Within DFT-r2SCAN, orthorhombic RbTlTiO3 in Cmcm is found to have a Ti–O nearest-neighbor distance of 1.74 Å, a Tl–O nearest-neighbor distance of 2.48 Å and a Rb–O nearest-neighbor distance of 2.99 Å.